La2Ni2O5(110) (No. 84), 9.3 Å slab by PBEsol+U => calculated lowest direct band-gap energy E_dir 1.620 eV
Pb4GeTe5(110) (No. 79), 21.3 Å slab by PBEsol => calculated lowest direct band-gap energy E_dir 0.818 eV